GGA-PBE run on MgNiMn2F8 (space group P2, No. 3) finished: theoretical band gap Eg = 1.0 eV
r²SCAN run on Pt8Pb (space group I4/mmm, No. 139) finished: theoretical band gap Eg = 0.0 eV
r²SCAN run on GdPdGa2 (space group Cmcm, No. 63) finished: crystal density = 8.99 g/cm^3, E_hull (compound itself excluded from the hull) = -24 meV/atom, cohesive energy = 4.27 eV atom⁻¹, electronic DOS g(EF) = 0.42 per eV per atom
r2SCAN+rVV10 run on rambergite (manganese monosulfide) finished: largest atom-resolved magnetic moment = 4.11 μ_B, magnetisation μ0M = 0.00 T, ferromagnetic stabilization energy relative to the lowest competing magnetic order = -188 meV per magnetic atom; vs experiment: ordered moment 5 μB (wurtzite, for Mn)
r²SCAN run on Fe4Co8Ge3Si (space group Pm-3m, No. 221) finished: largest atom-resolved magnetic moment = 3.14 μ_B, magnetisation μ0M = 1.53 T, absolute value of the spin polarization at EF = 99 %, ferromagnetic stabilization energy relative to the lowest competing magnetic order = 122 meV per magnetic atom
r²SCAN run on U3ZrP2N4 (space group P-3m1, No. 164) finished: crystal density = 9.54 g/cm^3, E_hull (compound itself excluded from the hull) = 0 meV/atom, cohesive energy = 6.41 eV atom⁻¹, electronic DOS g(EF) = 0.42 per eV per atom
HSE06 run on Nb(BO3)(TeO3) (space group P2_1, No. 4) finished: theoretical smallest valence-to-conduction band separation at the same k-point = 4.63 eV, crystal density = 3.99 g/cm^3, E_hull (compound itself excluded from the hull) = 29 meV/atom
PBEsol, quasi-harmonic to first order run on Ca3Gd2Nb5N10 (space group R-3m, No. 166) finished: average linear thermal expansion coefficient at 300 K (PBEsol) = 8.6 ×10⁻⁶ K⁻¹, average linear thermal expansion coefficient from 300 to 1000 K calculated with PBEsol = 10.0 ×10⁻⁶ K⁻¹, GGA-PBEsol mean Grüneisen coefficient at 300 K = 1.98, PBEsol temperature derivative of pressure at constant volume at 300 K = 5.45 MPa/K
GGA-PBE run on half-Heusler ZrRhBi finished: magnetic moment = 0.0 μ_B/atom
r2SCAN+rVV10 run on HBO2 (metaboric acid) (space group Cmc2_1, No. 36) finished: theoretical smallest direct bandgap minus fundamental bandgap of an isolated layer = 0.00 eV, monolayer ionization potential = 7.99 eV, vacuum level offset ΔE_vac between the two sides of an isolated layer = 0.00 eV, theoretical bulk-to-monolayer band-gap widening = -1.53 eV, net sheet magnetisation of a free-standing layer = 0 μB per nm²
r²SCAN run on CsNaAs2O6 (space group P1) finished: crystal density = 3.55 g/cm^3, E_hull (compound itself excluded from the hull) = 35 meV/atom, cohesive energy = 4.07 eV atom⁻¹
r²SCAN run on Ba2Ca4CuHg (space group P4/mmm, No. 123) finished: cell volume per atom = 37 Å3/atom
r²SCAN run on KRhHg3 (space group Pm-3m) finished: cell volume per atom = 29 Å3/atom
r2SCAN+D4 run on PtCOCl2 (space group P-4, No. 81) finished: E_latt = 128.1 kJ mol⁻¹
HSEsol run on SrCuSeF (space group P4/nmm) finished: formation enthalpy = -2.3 eV atom⁻¹
HSE06 run on NbSeI3 (space group C2/c, No. 15) finished: theoretical band gap Eg = 1.5 eV
HSE06 run on BaPt2O3 (space group Cmmm, No. 65) finished: theoretical smallest valence-to-conduction band separation at the same k-point = 1.96 eV
r²SCAN run on CrMnPdPt (space group P4mm, No. 99) finished: formation enthalpy = -0.5 eV atom⁻¹
HSE06 run on NiFeVO4 (space group Imma, No. 74) finished: formation enthalpy = -2.1 eV atom⁻¹
r²SCAN run on ThMnSi2 (space group Cmcm, No. 63) finished: cell volume per atom = 19 Å3/atom
r2SCAN+rVV10 run on Gd(OH)2Cl (space group P2_1/m, No. 11) finished: largest atom-resolved magnetic moment = 6.89 μ_B, magnetisation μ0M = 0.00 T, ferromagnetic stabilization energy relative to the lowest competing magnetic order = -1 meV per magnetic atom
r²SCAN run on SrAgBi (space group P6_3/mmc, No. 194) finished: B0 = 41 GPa
GGA-PBE run on LiPbGaF6 (space group P-31c) finished: cell volume per atom = 14 Å3/atom
r2SCAN+rVV10 run on CsLiCd3Te4 (space group C222, No. 21) finished: theoretical band gap Eg = 1.5 eV
r²SCAN run on LiCa2AuO4 (space group P4/mmm, No. 123) finished: formation enthalpy = -2.1 eV atom⁻¹
r²SCAN run on Ba2Fe2OSe2F2 (space group I4/mmm, No. 139) finished: crystal density = 5.78 g/cm^3
r²SCAN run on LiCrVF6 (space group R3, No. 146) finished: largest atom-resolved magnetic moment = 2.53 μ_B, magnetisation μ0M = 0.68 T, ferromagnetic stabilization energy relative to the lowest competing magnetic order = 1 meV per magnetic atom
GGA-PBE run on TiCuAl (space group Cmcm), no spin finished: modulus of elasticity in shear = 81 GPa, Young's modulus E = 200 GPa
HSE06 run on kalsilite (KAlSiO4) (space group P6_3, No. 173) finished: theoretical smallest valence-to-conduction band separation at the same k-point = 6.43 eV
r2SCAN+U+rVV10 run on KYCo2O5 (space group P4/mmm, No. 123) finished: formation enthalpy = -2.0 eV atom⁻¹
r²SCAN run on Cs3Rb2(SCN)5 (space group P1) finished: magnetic moment = 0.0 μ_B/atom
r2SCAN+rVV10 run on Cu2TiS2 (space group P-3m1) finished: cell volume per atom = 15 Å3/atom